Simulation summary

According to WC, the (100) surface of In2AlAs2Sb (Imm2) (8.5 Å film) (remark: doubtful: it includes the strain energy of another functional's geometry) has a surface energy of 0.55 J/m². According to PBE, In$_{2}$NP(11$\bar{2}$0) (P3m1) (film thickness 5.7 Å) has a surface energy of 0.58 J/m².